DFT results

[PBE0] NaLiHgTe2 (P-4m2): computed bandgap energy = 1.80 eV
[GFN1-xTB (tight binding)] Mo2W2SSe7 (Cm), (100) in-plane biaxial strain of +1.5%: computed bandgap energy = 0.95 eV
[PBE] InP3O9 (Cc), (001) in-plane biaxial strain of -0.8%: computed bandgap energy = 4.42 eV [experiment: unstrained InP3O9 (phase not stated): band gap 5.6 eV]
[GW (G₀W₀@PBE)] cubic perovskite PbCsBr3: computed bandgap energy = 2.43 eV
[PBE+D3(BJ)] α-Ge3N4, (11-20) in-plane biaxial strain of +1.5%: computed bandgap energy = 2.16 eV
[PBEsol] SnMg4GeSi2N8 (P1): computed bandgap energy = 2.69 eV
[PBE] SnHfS4 (Cmmm), P = 1.5 GPa: computed bandgap energy = 0.00 eV
[PBE] inverse spinel SnCo2O4 (Imma) (remark: not the ground state): computed bandgap energy = 0.00 eV
[HSE06@PBE] HfC (P63mc): computed bandgap energy = 1.52 eV
[PBE] NiIrGeSi (Pm), (001) in-plane biaxial strain of -0.75%: computed bandgap energy = 0.00 eV
[HSE06] InAlGaScO6 (R3), -1.5% strain applied along the [0001] axis: computed bandgap energy = 5.09 eV
[WC] ScGa2AlO6 (R3), +2.4% uniaxial strain along [0001]: computed bandgap energy = 4.00 eV